Task: estimate the r2SCAN on r2SCAN+rVV10 geometries result for a surface Mo atom (bonded to 10 Mo, and to 2 C and Ru of the adsorbate; 0.1 Å above the adsorbate-free surface's top heavy atom) beside intact adsorbed Ru(EtCp)2 on bare Mo(110) (coverage 0.89 per nm²) (remark: partly dissociated, with a bond stretched by over 18%).
Answer: ground-state QTAIM charge of Mo 0.41 e and Bader charge of Mo with the core hole (hole charge included) -0.07 e